{"formula": "Al2As4Ba2Sr", "sg": "C2/m, no. 12", "xc": "DFT (PBEsol)", "cell volume per atom [Å3/atom]": 27.3}
{"formula": "Ba2HfOS3", "sg": "Immm", "case": "(010) surface, 12.4 Å film", "xc": "TM", "ionisation energy [eV]": 4.21}
{"formula": "(100) Co2Sc2Zn surface", "sg": "Immm, no. 71", "case": "9.8 Å thick film", "xc": "r2SCAN+rVV10", "density of states N(E) averaged over approximately EF ± 0.2 eV [states/eV per atom]": 0.715}
{"formula": "ordered Ba0.75Ca0.25F2", "sg": "I4/mmm, no. 139", "case": "neutral antisite calcium on the barium sublattice (Ca_Ba) (site 1 of 2), 24-atom host supercell, chemical potentials taken from the elemental phases", "xc": "PBEsol+D3", "E_f [eV]": 0.37}
{"formula": "(11-20) SrZn3 surface", "sg": "R-3m, no. 166", "case": "6.5 Å thick film", "xc": "r2SCAN meta-GGA", "work function φ [eV]": 3.55}
{"formula": "LaNi3Zn2", "sg": "Cmcm, no. 63", "xc": "HSE06 hybrid DFT", "calculated E_gap [eV]": 0.00}
{"formula": "L12 Pt3Sn", "sg": "Pm-3m", "case": "(311) surface, 4.8 Å film", "xc": "DFT-LDA", "calculated E_gap [eV]": 0.00}
{"formula": "N2O6Pd", "sg": "P21/c, no. 14", "case": "freestanding sheet, 1L", "xc": "HISS", "calculated Eg (direct) [eV]": 4.830, "reciprocal of the direction-averaged inverse hole effective mass [m_e]": 2.584}
{"formula": "Ru7B3", "sg": "P63mc", "case": "P substituting for B, 1 in 12", "xc": "r2SCAN meta-GGA", "density of states N(E) averaged over approximately EF ± 0.4 eV [states/eV per atom]": 0.843}
{"formula": "CoPSc2", "sg": "Amm2, no. 38", "xc": "SevenNet-0 (machine-learned potential)", "bulk modulus K [GPa]": 96}
{"formula": "CaMg4Pd2", "sg": "P42/mnm, no. 136", "xc": "DFT (PBEsol)", "heat of formation [eV atom⁻¹]": -0.44}
{"formula": "WMo3P6As2", "sg": "Cm", "case": "Se substituting for P (site 2 of 6), 1 in 18", "xc": "r2SCAN meta-GGA", "substitutional energy [eV]": 1.19}